DFT results

* Ti-Zn-Sn compound Ti$_{3}$Zn$_{2}$Sn (Cmmm, #65): DFT-r2SCAN smallest zinc–zinc separation d$_{min}$ 2.71 angstrom, smallest titanium–titanium separation d$_{min}$ 2.75 angstrom, shortest Ti–Sn bond length 2.89 angstrom
* Y-Ag-Al compound Y$_{2}$AgAl$_{3}$ (Cm, #8): DFT-r2SCAN shortest Ag–Al bond length 2.62 angstrom, smallest aluminum–aluminum separation d$_{min}$ 2.64 angstrom, shortest Y–Ag bond length 3.11 angstrom, shortest Y–Al bond length 3.11 angstrom
* CuPdPt2O6 (Cmmm): DFT-r2SCAN shortest Pd–O bond length 1.96 angstrom, shortest Pt–O bond length 2.00 angstrom, shortest Cu–O bond length 2.13 angstrom
* CrSnSe2 (P1): DFT-r2SCAN shortest Cr–Se bond length 2.53 angstrom, shortest Sn–Se bond length 2.66 angstrom
* Ti-Nb-In compound TiNb$_{6}$In (Pm$\bar{3}$, #200): DFT-r2SCAN smallest niobium–niobium separation d$_{min}$ 2.56 angstrom, shortest Ti–Nb bond length 2.93 angstrom, shortest Nb–In bond length 2.96 angstrom
* C$_{16}$H$_{11}$BrN$_{2}$O$_{3}$ (P$\bar{1}$, #2): r2SCAN+rVV10 shortest C–H bond length 1.08 angstrom, shortest O–N bond length 1.23 angstrom, shortest C–N bond length 1.31 angstrom, shortest C–O bond length 1.34 angstrom, smallest carbon–carbon separation d$_{min}$ 1.37 angstrom, shortest C–Br bond length 1.90 angstrom
* C$_{6}$H$_{7}$NS (Pc, #7): r2SCAN+rVV10 shortest H–N bond length 1.04 angstrom, shortest C–H bond length 1.08 angstrom, smallest carbon–carbon separation d$_{min}$ 1.39 angstrom, shortest C–S bond length 1.76 angstrom
* Cs3Ca2F7 (I4/mmm): DFT-r2SCAN shortest Ca–F bond length 2.24 angstrom, shortest Cs–F bond length 2.97 angstrom
* Sc-Ni compound ScNi (Pnma, #62): DFT-r2SCAN smallest nickel–nickel separation d$_{min}$ 2.53 angstrom, shortest Sc–Ni bond length 2.63 angstrom
* FeI$_{3}$Br$_{4}$ (Imm2, #44): r2SCAN+U+rVV10 shortest Fe–Br bond length 2.31 angstrom, smallest iodine–iodine separation d$_{min}$ 2.76 angstrom
* Li3NpGe2Se6 (C2/m): DFT-r2SCAN shortest Li–Se bond length 2.73 angstrom, shortest Ge–Se bond length 2.76 angstrom, shortest Np–Se bond length 2.80 angstrom
* Ca-Pt-Ga-Al compound CaPt$_{2}$GaAl (I$\bar{4}$m2, #119): DFT-r2SCAN shortest Pt–Al bond length 2.52 angstrom, shortest Pt–Ga bond length 2.52 angstrom, shortest Ca–Pt bond length 3.19 angstrom
* Ca-Rh compound Ca$_{13}$Rh$_{2}$ (P$\bar{1}$, #2): DFT-r2SCAN shortest Ca–Rh bond length 2.75 angstrom, smallest calcium–calcium separation d$_{min}$ 3.87 angstrom
* Tl3Mn2USe6 (C2/m): r2SCAN+rVV10 shortest Mn–Se bond length 2.72 angstrom, shortest U–Se bond length 2.76 angstrom, shortest Tl–Se bond length 3.23 angstrom
* K$_{2}$PbO$_{3}$ (potassium metaplumbate) (Pnma, #62): DFT-r2SCAN shortest Pb–O bond length 2.03 angstrom, shortest K–O bond length 2.66 angstrom
* molybdenum iron phosphide MoFeP$_{2}$ (P6$_{3}$/mmc, #194): DFT-r2SCAN shortest Fe–P bond length 2.32 angstrom, shortest Mo–P bond length 2.45 angstrom
* Pd$_{3}$NiTi$_{2}$ZrAs$_{4}$ (Pm, #6): DFT-r2SCAN shortest Ni–As bond length 2.39 angstrom, shortest Pd–As bond length 2.42 angstrom, shortest Ti–As bond length 2.55 angstrom, shortest Zr–As bond length 2.68 angstrom
* K2TlNp2O7 (P-1): r2SCAN+U shortest Np–O bond length 1.91 angstrom, shortest K–O bond length 2.64 angstrom, shortest Tl–O bond length 3.04 angstrom
* lithium copper thorium selenide LiCuThSe$_{3}$ (Cmcm, #63): DFT-r2SCAN shortest Cu–Se bond length 2.43 angstrom, shortest Th–Se bond length 2.90 angstrom, shortest Li–Se bond length 2.97 angstrom
* Zr$_{4}$InN$_{2}$S (P$\bar{6}$m2, #187): DFT-r2SCAN shortest Zr–N bond length 2.26 angstrom, shortest Zr–S bond length 2.65 angstrom, shortest In–Zr bond length 3.14 angstrom
* Ra$_{4}$AsI$_{5}$ (Immm, #71): r2SCAN+rVV10 shortest Ra–As bond length 3.40 angstrom, shortest Ra–I bond length 3.50 angstrom
* Tl2POF5 (I4mm): r2SCAN+rVV10 shortest P–O bond length 1.54 angstrom, shortest P–F bond length 1.67 angstrom, shortest Tl–O bond length 2.87 angstrom
* NdCr2Si2 (I4/mmm): DFT-r2SCAN smallest silicon–silicon separation d$_{min}$ 2.44 angstrom, shortest Cr–Si bond length 2.52 angstrom, shortest Nd–Si bond length 3.13 angstrom
* tungsten manganese phosphide WMn$_{2}$P$_{12}$ (C2/c, #15): DFT-r2SCAN shortest Mn–P bond length 2.18 angstrom, smallest phosphorus–phosphorus separation d$_{min}$ 2.18 angstrom, shortest W–P bond length 2.49 angstrom